Calculated properties

Q: What does r²SCAN give for the complex formed by substitutional boron on the gallium site and substitutional oxygen on the arsenic site in zinc-blende gallium monoarsenide [F-43m] (in the q = +1 charge state)?
A: The Ga Bader charge (one atom, 2.3 Å from the defect center) is 0.92 e, the average net Bader charge of 2 arsenic atoms at a distance of 2.9 Å from the defect centre is -0.55 e, the As Bader charge (one atom, 3.4 Å from the defect center) is -0.59 e, the average net Bader charge of 2 gallium atoms at a distance of 3.6 Å from the defect centre is 0.64 e, the average net Bader charge of 2 arsenic atoms at a distance of 3.7 Å from the defect centre is -0.66 e and the average net Bader charge of 2 gallium atoms at a distance of 3.9 Å from the defect centre is 0.65 e.

Q: What does r²SCAN give for the complex formed by substitutional magnesium on the gallium site and a nitrogen monovacancy in wurtzite gallium mononitride (charge 0, atom: Ga with 3 N at 1.95 Å, 1.9 Å from the defect) (remark: the vacancy's electrons may be shared out unevenly)?
A: The net Bader charge on Ga in the ground state is 1.16 e and the change in Ga Bader charge relative to the perfect crystal is -0.45 e.

Q: What does r2SCAN on r2SCAN+rVV10 geometries give for a surface Ga atom (bonded to 4 O, and to Cl of the adsorbate; 1.8 Å below the adsorbate-free surface's top heavy atom) beside intact adsorbed SiHCl3 on clean amorphous InGaZnO4 surface (coverage 0.86 × 10¹⁴ cm⁻²) (remark: one small patch, and a learned potential made the glass; partly dissociated, with a bond stretched by over 18%; at best metastable, as a reacted form is lower)?
A: The net Bader charge of the gallium atom in the ground state is 1.85 e and the QTAIM charge of Ga in the presence of the core hole, including the hole's charge is 2.21 e.

Q: What does r²SCAN give for F on O's site next to a vacancy of O in β-Ga2O3 [C2/m] (charge +1, on the O site with 3 Ga at 1.84 to 1.94 Å, atom: Ga with 2 O at 1.87 to 1.89 Å, 1 F at 2.05 Å and 1 Ga at 2.49 Å, 1.5 Å from the defect)?
A: The net Bader charge on Ga in the ground state is 1.22 e and the change in Ga Bader charge relative to the perfect crystal is -0.69 e.